First-principles data

When the point defect V$_{Si}^{×}$ (14-fold site) in ordered Hf$_{0.5}$Ti$_{0.5}$Si$_2$ [F222] (36-atom cell, chemical potentials of the pure elements) is calculated with DFT-r2SCAN (remark: doubtful: it includes the strain energy of another functional's geometry), the formation enthalpy is 2.16 eV.

When the (110) surface of rock-salt YN [Fm-3m] (20.8 Å film) is calculated with HSE06@PBE (remark: doubtful: the step to a band edge, which was taken from another method's bands, may not hold here), the CBM depth below vacuum is 2.48 eV.

When a (11$\bar{2}$0)-oriented ordered AlP$_{0.5}$As$_{0.5}$ surface [R3m] (3.9 Å slab) is calculated with r2SCAN+D4, the CBM depth below vacuum is 3.69 eV.

We ran r2SCAN+rVV10 on Mn2SeTe [Cm] and found that its largest atomic spin magnetic moment is 4.271 μ_B.

When a (11$\bar{2}$0)-cut slab of CdS (around 8 angstroms thick, outermost sulfur swapped out for selenium) is calculated with DFT-PBE, the ionization potential (IP) is 5.88 eV.

When Nb$_5$VN$_6$ [P$\bar{6}$] is calculated with MACE-MPA-0 (machine-learned potential), the C$_{44}$ is 69.37 GPa, the maximum zone-centre phonon frequency ω$_{max}$ of the modelled cell is 593.2 cm^-1, the Hill-averaged Poisson ratio is 0.358, the aggregate compressional wave velocity V$_P$ is 7.139 km/s, the v$_t$ (polycrystal) is 3.356 km/s and the elastic Debye temperature θ$_D$ is 502.3 K.

When a (001)-oriented fcc Rh surface (5.7 Å slab) is calculated with WC, the E$_{vac}$ − E$_F$ is 5.06 eV. As measured, Rh (Fm-3m) has a work function of 4.98 eV (thermionic emission).

When CrNbSe$_4$ [P2/m] is calculated with DFT-PBE, the total magnetic moment per atom is 0.42 Bohr magnetons per atom.

When the point defect Ge$_{P}$ (next to 1 B) in GaB$_2$P$_3$ [P3m1] (1 out of 12) is calculated with DFT-PBEsol, the calculated energy separation between the highest filled and lowest empty states is 0.000 eV.

When the point defect V$_{Si}^{×}$ in SiC [I4/mmm] (biaxially strained by +2% in the (001) plane, cell of 32 atoms) is calculated with DFT-PBEsol, the density of states within about 0.4 eV of the Fermi energy is 0.249 states/eV per atom.

When a two-dimensional crystal of AlN is calculated with DFT-PBE, the average nearest-neighbour interatomic distance is 1.805 Å, the distance between the outermost atomic planes is 0.000 Å and the average nearest-neighbor distance around Al (CN = 3) is 1.805 Å.

We ran DFT (LDA) on Sr$_3$LaSi$_8$ [C222] and found that its average nearest-neighbor distance around La (CN = 12) is 3.222 Å.

When Ti3SnO8 [R-3] is calculated with DFT-HSE06 (remark: doubtful: it includes the strain energy of another functional's geometry), the ΔE$_{mix}$ vs. Pa$\bar{3}$ SnO$_2$ and Pa$\bar{3}$ TiO$_2$ is 4.470 meV per atom.

We ran SevenNet-l3i5 (machine-learned potential) on Mn$_3$FeRu$_2$As$_3$ [Amm2] and found that its compression modulus is 175 GPa.

When a (010)-oriented ordered Sn$_{0.5}$Si$_{0.5}$O$_2$ surface [Cmmm] (9.7 Å slab) is calculated with PBE0@PBE, the calculated electronic band gap is 3.78 eV.

We ran DFT-PBE on the point defect Ti$_{Si}^{×}$ (site 3 of 4) in TiNbSi$_4$ [Amm2] (30-atom supercell) and found that its density of states within about 0.4 eV of the Fermi energy is 0.433 states/eV per atom.